[r2SCAN] a-InGaZnO4, In atom (bonded to 6 O; 3.69 Å from the defect) at an O vacancy holding one H (charge -1; as H on metal; the missing O was bonded to 1 In, 1 Ga and 1 Zn; nearest metals In at 1.5 Å, Ga at 1.6 Å, Ga at 2.6 Å, Ga at 3.5 Å and Ga at 3.6 Å) (remark: such values missed their lab check, which had only other elements; a learned potential made the glass; the structure isn't a minimum in HSE06; metals trap two of the electrons, and in HSE06 such forms are almost never as stable as charge +1): ¹¹⁵In C_Q = -107 MHz, electric-field-gradient (EFG) asymmetry η = 0.35